First-principles data

Compound; Case; Functional; Mean length of the stretching bonds [Å]; Cartesian force constant between the bond's two atoms (along the bond) [eV/Å²]; Share of the named motion in the band [%]
α-cristobalite SiO2(101) with 4.9 single silanols per nm²; "band of the Si-O stretch of OH bonded to Si (mixed with the bend of OH bonded to Si; motion of the slab's own bonds; 5 modes per cell) at the reacting site before the step O-H* + Hf(OMe)4 → O-Hf(OMe)3* + MeOH, 1.6 nm² cell"; r²SCAN+rVV10; 1.630; 26.3; 51